DFT results

DFT (r2SCAN) run on W2N3 (Cm) finished: net spin moment = 0.00 μB/atom
DFT (r2SCAN) run on Ir2RuZr (P4/mmm) finished: net spin moment = 0.00 μB/atom
r2SCAN+rVV10 run on B2 AgCd finished: net spin moment = 0.00 μB/atom
r2SCAN+U run on CuHfNaNd3O28S4Te4 (P1) (remark: 4f moments left out; the magnetic order is undecided) finished: net spin moment = 0.02 μB/atom
DFT (r2SCAN) run on La2NaTh3 (P-3m1) finished: net spin moment = 0.00 μB/atom
DFT (r2SCAN) run on Ag3As4Ge5P2 (I-42m) finished: net spin moment = 0.00 μB/atom
DFT (r2SCAN) run on O7Ta2Zr (Cm) finished: net spin moment = 0.00 μB/atom
DFT (r2SCAN) run on Au2HfMgO4 (P2/m) finished: net spin moment = 0.00 μB/atom